Simulation summary

orthorhombic Hf2ZrSnO8 [Pmm2, No. 25] by PBE (remark: doubtful: it includes the strain energy of another functional's geometry) => E_f -2.98 eV atom⁻¹
monoclinic TaNb3As2Sb2 [Cm, No. 8] by PBE => E_f -0.37 eV atom⁻¹
orthorhombic NbTaCSi [Pmm2, No. 25] by MACE-MPA-0 (machine-learned potential) => E_f -0.20 eV atom⁻¹
Ba2TiSnO6 [P4/mmm] by RPBE (remark: doubtful: it includes the strain energy of another functional's geometry) => E_f -2.41 eV atom⁻¹